Calculated properties

GGA-PBEsol run on Fe2OSe (Cmmm), under biaxial strain of -1% in the (001) plane finished: density of states within about 0.4 eV of the Fermi level = 1.042 states/eV per atom, largest spin moment on one atom = 2.471 μB, energy relative to the unstrained cell = 1.407 meV/atom, mean in-plane stress, positive in tension = -2.050 GPa
SCAN run on SnGeSi (Pmm2), ε = +1.5% along [001], all other strain components zero finished: density of states within about 0.4 eV of the Fermi level = 0.087 states/eV per atom, energy relative to the unstrained cell = 1.854 meV/atom, uniaxial stress, positive in tension = 1.487 GPa
GGA-PBEsol run on La3In4Cl (I4/mcm), -4.5% equibiaxial strain in (100), other strain components zero finished: density of states within about 0.4 eV of the Fermi level = 0.415 states/eV per atom, energy relative to the unstrained cell = 60.25 meV/atom, mean in-plane stress, positive in tension = -8.796 GPa
DFT-LDA run on Nb3Mo3Co7 (R3m) finished: density of states within about 0.4 eV of the Fermi level = 1.175 states/eV per atom
rVV10 run on ZrMo3Te8 (Pm), at 1 GPa finished: density of states within about 0.4 eV of the Fermi level = 0.508 states/eV per atom
GGA-PBE run on ZrTa5C6 (P-3m1) finished: density of states within about 0.4 eV of the Fermi level = 0.296 states/eV per atom
GGA-PBEsol run on VMoN2 (P3m1), P3m1 chemical order, 12% hetero-pairs finished: density of states within about 0.4 eV of the Fermi level = 0.399 states/eV per atom
GGA-PBE run on C5Si7 (Cm) finished: density of states within about 0.4 eV of the Fermi level = 0.094 states/eV per atom
revPBE run on RuCoPtSi6 (P3m1) finished: density of states within about 0.4 eV of the Fermi level = 0.346 states/eV per atom
GGA-PBEsol run on WSiC2 (P6_3mc) finished: density of states within about 0.4 eV of the Fermi level = 0.392 states/eV per atom
SCAN run on La4PbSb2 (I-42d), under biaxial strain of +2.4% in the (001) plane (remark: doubtful: the average over energy may be far from the value at the Fermi level itself, and can even change the other way) finished: density of states within about 0.4 eV of the Fermi level = 0.815 states/eV per atom
DFT-LDA run on Na5LiSe6 (P-62m), at 3 GPa finished: density of states within about 0.4 eV of the Fermi level = 0.360 states/eV per atom
GGA-PBEsol run on LiMg14Ti (Amm2) finished: density of states within about 0.4 eV of the Fermi level = 0.567 states/eV per atom, spin polarisation near the Fermi level = 3.79 %, largest spin moment on one atom = 0.650 μB
GGA-PBEsol run on Ti3C2Ge MAX phase finished: density of states within about 0.4 eV of the Fermi level = 0.306 states/eV per atom
PBE+D3(BJ) run on NbW2MoS8 (Pmm2), +1% biaxial strain in the (010) plane finished: density of states within about 0.4 eV of the Fermi level = 0.236 states/eV per atom, energy relative to the unstrained cell = 2.760 meV/atom, mean in-plane stress, positive in tension = 2.674 GPa
GGA-PBEsol run on HfZr2NbO8 (Pmm2), uniaxial strain ε = +3% along [100] (remark: doubtful) finished: density of states within about 0.4 eV of the Fermi level = 0.257 states/eV per atom
rev-vdW-DF2 run on Ta6AlSiC4 (P-6m2) finished: density of states within about 0.4 eV of the Fermi level = 0.327 states/eV per atom
GGA-PBEsol run on PtNi6CuAl8 (Pmmm) finished: density of states within about 0.4 eV of the Fermi level = 0.347 states/eV per atom
GGA-PBE run on Ba3TaTi2O9 (P4/mmm) finished: density of states within about 0.4 eV of the Fermi level = 0.191 states/eV per atom
r²SCAN run on NiAl5 (Immm), at 1.5 GPa finished: density of states within about 0.4 eV of the Fermi level = 0.378 states/eV per atom
r2SCAN+D3(BJ) run on SbB7P8 (Pmm2) finished: density of states within about 0.4 eV of the Fermi level = 0.225 states/eV per atom
GGA-PBEsol run on ScHfMo2Ga2 (Amm2), ε = +3% along [010], all other strain components zero (remark: doubtful: the average over energy may be far from the value at the Fermi level itself, and can even change the other way) finished: density of states within about 0.4 eV of the Fermi level = 0.737 states/eV per atom
revPBE run on MnFePt2 (Pmmm) finished: density of states within about 0.4 eV of the Fermi level = 0.620 states/eV per atom, largest spin moment on one atom = 3.412 μB
GGA-PBE run on GeSi14C (P3m1), -0.8% uniaxial strain along [11-20] (remark: doubtful) finished: density of states within about 0.4 eV of the Fermi level = 0.068 states/eV per atom
PBE+D3(BJ) run on HfZrV2S8 (P2/m), shear strain of +2.25% between the [010] and [100] directions finished: density of states within about 0.4 eV of the Fermi level = 0.490 states/eV per atom, spin polarisation near the Fermi level = 67.98 %, largest spin moment on one atom = 1.051 μB, energy relative to the unstrained cell = 1.623 meV/atom, shear stress = 1.238 GPa
GGA-PBE run on Fe3Pt6Ni2Ag (C2/m), under biaxial strain of -1.2% in the (010) plane finished: density of states within about 0.4 eV of the Fermi level = 0.903 states/eV per atom, spin polarisation near the Fermi level = -50.50 %, largest spin moment on one atom = 3.193 μB, energy relative to the unstrained cell = 4.737 meV/atom, mean in-plane stress, positive in tension = -4.306 GPa
GGA-PBEsol run on BAlAsSb (P3m1), at 4 GPa finished: density of states within about 0.4 eV of the Fermi level = 0.081 states/eV per atom
GGA-PBEsol run on Ti2TaAlC2 (P6_3/mmc), -3.6% equibiaxial strain in (0001), other strain components zero finished: density of states within about 0.4 eV of the Fermi level = 0.338 states/eV per atom, energy relative to the unstrained cell = 51.99 meV/atom, mean in-plane stress, positive in tension = -19.73 GPa
GGA-PBE run on Sn2Si4C5Ge (P3m1), under biaxial strain of +1.5% in the (0001) plane finished: density of states within about 0.4 eV of the Fermi level = 0.096 states/eV per atom, energy relative to the unstrained cell = 5.251 meV/atom, mean in-plane stress, positive in tension = 4.332 GPa
DFT-LDA run on Co2Ni2Cu4Al7 (P3m1) finished: density of states within about 0.4 eV of the Fermi level = 0.719 states/eV per atom, spin polarisation near the Fermi level = -47.60 %, largest spin moment on one atom = 1.370 μB
r2SCAN+rVV10 run on CrNbN2 (P-6m2), ferromagnetic configuration finished: density of states within about 0.4 eV of the Fermi level = 0.506 states/eV per atom, spin polarisation near the Fermi level = 74.08 %, largest spin moment on one atom = 1.014 μB
GGA-PBE run on LaFe4Sb12 (Im-3), +2.25% biaxial strain in the (111) plane, other dimensions held finished: density of states within about 0.4 eV of the Fermi level = 0.362 states/eV per atom, spin polarisation near the Fermi level = -49.50 %, largest spin moment on one atom = 0.421 μB